First-principles data

Task: estimate the DFT-r2SCAN result for BaAuAl6 in P4/mmm.
Answer: L* 78, color coordinate a* 1, yellowness (b*) -5 and CIE 1976 a,b chroma 5

Q: What does DFT-r2SCAN give for Sc₃Pt₄Ge₄ in Immm?
A: The L* is 75, the color coordinate a* is 1, the yellowness (b*) is 5 and the CIE 1976 a,b chroma is 5.

Q: What does DFT-r2SCAN give for Sc₆Ge₂SiS₃ in C2/m?
A: The L* is 72, the color coordinate a* is -2, the yellowness (b*) is 5 and the CIE 1976 a,b chroma is 6.

Q: What does DFT-r2SCAN give for Au₇ZnIn₂Sb₂ in I4/mmm?
A: The L* is 92, the color coordinate a* is -2, the yellowness (b*) is 8 and the CIE 1976 a,b chroma is 8.

Q: What does DFT-r2SCAN give for Y₂PdSi₃ in P6/mmm?
A: The L* is 76, the color coordinate a* is 0.00, the yellowness (b*) is 6 and the CIE 1976 a,b chroma is 6.

Q: What does DFT-r2SCAN give for Ni₅Sb₂ in C2/m?
A: The L* is 74, the color coordinate a* is 4, the yellowness (b*) is 8 and the CIE 1976 a,b chroma is 9.

Q: What does DFT-r2SCAN give for Sc₂ZrRu₅Si₂ in P4/mbm?
A: The L* is 76, the color coordinate a* is -1, the yellowness (b*) is -2 and the CIE 1976 a,b chroma is 2.

Q: What does DFT-r2SCAN give for AuZnAl in F-43m?
A: The L* is 95, the color coordinate a* is -7, the yellowness (b*) is 22 and the CIE 1976 a,b chroma is 23.